DFT results

Crystal  Space group  Case  Theory  Ionization potential (IP) [eV]
SrHgSn  P63mc  (11-20) surface, 4.9 Å film  HSE03  3.20
Hg3S2Se(010) surface  Cmc21  film 10.9 angstroms in thickness  BEEF-vdW  5.75